r²SCAN predicts that Rh5Ni3 (I-4m2) has a density of states N(E) averaged over approximately E<sub>F</sub> ± 0.2 eV of 1.069 states/eV per atom, a spin polarisation in the vicinity of the Fermi level of -20.67 % and a maximum site-projected spin moment of 0.953 μ_B.
r²SCAN+D3(BJ) gives Cu<sub>2</sub>VTe<sub>3</sub>Se (Cm, no. 8) a density of states N(E) averaged over approximately E<sub>F</sub> ± 0.2 eV of 0.605 states/eV per atom.
WC gives Co3Cu3Al2 (Amm2) a density of states N(E) averaged over approximately E<sub>F</sub> ± 0.2 eV of 0.912 states/eV per atom, a spin polarisation in the vicinity of the Fermi level of -49.21 % and a maximum site-projected spin moment of 0.868 μ_B.
WC predicts that In<sub>3</sub>Al<sub>2</sub>P<sub>5</sub> (P4/mmm, no. 123) has a density of states N(E) averaged over approximately E<sub>F</sub> ± 0.2 eV of 0.342 states/eV per atom.
r²SCAN-L predicts that SbBSe (R-3m, no. 166) (+4.5% biaxial strain in the (0001) plane) has a density of states N(E) averaged over approximately E<sub>F</sub> ± 0.2 eV of 0.156 states/eV per atom.
PBEsol gives A15 Cr<sub>3</sub>Ir (+1.5% biaxial strain in the (001) plane) a density of states N(E) averaged over approximately E<sub>F</sub> ± 0.2 eV of 1.518 states/eV per atom, an E<sub>strain</sub> of 8.412 meV/atom and an average in-plane stress (σ<sub>xx</sub> + σ<sub>yy</sub>)/2 (tensile > 0) of 7.778 GPa.
BEEF-vdW predicts that Mg2Ni2Al (Immm) (+4.5% shear strain between [001] and [100]) has a density of states N(E) averaged over approximately E<sub>F</sub> ± 0.2 eV of 0.452 states/eV per atom, an E<sub>strain</sub> of 3.984 meV/atom and a τ<sub>shear</sub> of 1.831 GPa.
M06-SX gives ZrPd2In (Fm-3m) a density of states N(E) averaged over approximately E<sub>F</sub> ± 0.2 eV of 0.474 states/eV per atom and an avg. Fermi velocity v<sub>F</sub> of 5.862 10⁵ m/s.
N12 predicts that VRu3 (I4/mmm) (on the lattice of VNi3) has a density of states N(E) averaged over approximately E<sub>F</sub> ± 0.2 eV of 0.807 states/eV per atom and an avg. Fermi velocity v<sub>F</sub> of 5.723 10⁵ m/s.
PBEsol gives PtAg (R-3m, no. 166) a density of states N(E) averaged over approximately E<sub>F</sub> ± 0.2 eV of 0.716 states/eV per atom and an avg. Fermi velocity v<sub>F</sub> of 5.046 10⁵ m/s.
LDA predicts that HgSiSe (P3m1, no. 156) (at 1 GPa) has a density of states N(E) averaged over approximately E<sub>F</sub> ± 0.2 eV of 0.282 states/eV per atom and an avg. Fermi velocity v<sub>F</sub> of 7.286 10⁵ m/s.
mTASK gives LaRuPbSi (P2<sub>1</sub>/m, no. 11) (-1% uniaxial strain along [010]) a density of states N(E) averaged over approximately E<sub>F</sub> ± 0.2 eV of 0.351 states/eV per atom.
MS1 gives Mg<sub>3</sub>Pt<sub>3</sub>Zn<sub>2</sub> (Immm, no. 71) a density of states N(E) averaged over approximately E<sub>F</sub> ± 0.2 eV of 0.243 states/eV per atom.
TM predicts that PdIn<sub>2</sub> (I4/mcm, no. 140) (remark: doubtful) has a density of states N(E) averaged over approximately E<sub>F</sub> ± 0.2 eV of 0.367 states/eV per atom.
r²SCAN predicts that ErZrCo<sub>2</sub> (Fm-3m, no. 225) (-3% biaxial strain in the (110) plane) has a density of states N(E) averaged over approximately E<sub>F</sub> ± 0.2 eV of 0.424 states/eV per atom, an avg. Fermi velocity v<sub>F</sub> of 5.179 10⁵ m/s, a spin polarisation in the vicinity of the Fermi level of 35.71 % and a maximum site-projected spin moment of 2.693 μ_B.
r²SCAN gives Ni<sub>3</sub>O<sub>4</sub> (Cmmm, no. 65) (+1.5% biaxial strain in the (001) plane) a density of states N(E) averaged over approximately E<sub>F</sub> ± 0.2 eV of 0.751 states/eV per atom, an E<sub>strain</sub> of 2.819 meV/atom and an average in-plane stress (σ<sub>xx</sub> + σ<sub>yy</sub>)/2 (tensile > 0) of 3.572 GPa.